First-principles data

Calculations on BaMg2S3 [Immm, no. 71] with hybrid DFT (HSE06) yield a volume of 23 Å^3/atom.
Calculations on PtPdCu6 [P4/mmm] with AM05 yield a volume of 12 Å^3/atom.
Calculations on InBi2AsTa4O16 [P1, no. 1] with MACE-MPA-0 (machine-learned potential) yield a ΔE_f of -2.4 eV atom⁻¹.
Calculations on NiAg [R-3m, no. 166] with EAM (force field) yield a bulk modulus K of 117 GPa.
With HSE12, we obtain for Rb2Ag2ThO4 [C2/m, no. 12] a volume of 20 Å^3/atom.
With DFT (r2SCAN), we obtain for BeZnSeTe [Pmm2, no. 25] a longest Zn–neighbour distance in the first coordination sphere of 2.594 Å.
Calculations on Hf2ZrTi3N6 [C2/m, no. 12] ([100] axis strained uniaxially by -1.6%) with DFT (PBEsol) yield a min. optical phonon freq. at Γ (imag. as negative) of 109.3 1/cm.
Calculations on RbAcSe2 [P63/mmc] with DFT (r2SCAN) yield an ε_s of 11.